{"formula": "MnAlSi", "sg": "Fdd2", "xc": "DFT (r2SCAN)", "mass per unit volume [g cm⁻³]": 4.93, "energy above the lowest-energy combination of other phases [meV atom⁻¹]": 61, "atomization energy per atom [eV/atom]": 4.09}
{"formula": "AcLa2", "sg": "P6/mmm", "xc": "DFT (PBE)", "mass per unit volume [g cm⁻³]": 7.07, "energy above the lowest-energy combination of other phases [meV atom⁻¹]": 19, "atomization energy per atom [eV/atom]": 4.03, "electronic DOS g(EF) [per eV per atom]": 1.60}
{"formula": "AuCu4U", "sg": "F-43m", "xc": "DFT (r2SCAN)", "mass per unit volume [g cm⁻³]": 12.64, "energy above the lowest-energy combination of other phases [meV atom⁻¹]": -15, "atomization energy per atom [eV/atom]": 4.21, "electronic DOS g(EF) [per eV per atom]": 0.58}
{"formula": "LaSnI", "sg": "R-3m", "xc": "r²SCAN+rVV10", "mass per unit volume [g cm⁻³]": 5.72, "atomization energy per atom [eV/atom]": 4.20, "electronic DOS g(EF) [per eV per atom]": 0.356}
{"formula": "PtLaP", "sg": "P6_3/mmc", "xc": "DFT (r2SCAN)", "mass per unit volume [g cm⁻³]": 9.53, "energy above the lowest-energy combination of other phases [meV atom⁻¹]": -91, "atomization energy per atom [eV/atom]": 5.88, "electronic DOS g(EF) [per eV per atom]": 0.28}
{"formula": "inverse perovskite SrLiH3", "xc": "r²SCAN+rVV10", "mass per unit volume [g cm⁻³]": 3.00, "energy above the lowest-energy combination of other phases [meV atom⁻¹]": -27, "atomization energy per atom [eV/atom]": 2.75, "observed": "density 2.877 g/cm³ (perovskite, X-ray powder diffraction)"}
{"formula": "LuLiTe2", "sg": "I4_1/amd", "xc": "r²SCAN+rVV10", "mass per unit volume [g cm⁻³]": 6.58, "energy above the lowest-energy combination of other phases [meV atom⁻¹]": 38, "atomization energy per atom [eV/atom]": 4.21}
{"formula": "Th2S3", "sg": "Pnma", "xc": "DFT (PBE)", "mass per unit volume [g cm⁻³]": 7.98, "energy above the lowest-energy combination of other phases [meV atom⁻¹]": 1, "atomization energy per atom [eV/atom]": 6.32, "electronic DOS g(EF) [per eV per atom]": 0.65, "observed": "density 7.87 g/cm³ (Sb2S3 type, theoretical density from lattice parameters, X-ray diffraction)"}